Crystal  Symmetry  System  Method  Energy relative to the unstrained structure [meV/atom]  Direction-averaged in-plane stress σip (positive for tension) [GPa]
Cd3SSeTe  No. 156  ε_biax = -1.5% in the (0001) plane  LDA  3.675  -1.405
cubic lanthanum aluminum oxide  No. 221  ε_biax = +4.5% in the (111) plane  PBEsol  58.36  17.84